Sn2GeSi (Pmm2) by SCAN (remark: doubtful) → density of states within about 0.2 eV of the Fermi level 0.043 states/eV per atom
cubic manganese monosilicide (P2₁3), on the lattice of MnGe by r²SCAN → density of states within about 0.2 eV of the Fermi level 0.346 states/eV per atom, spin polarisation near the Fermi level -34.57 %, largest spin moment on one atom 2.423 μB [expt.: unstrained MnSi (cubic B20, P213): ordered moment 0.4 μB (for Mn, helimagnetic ordered state)]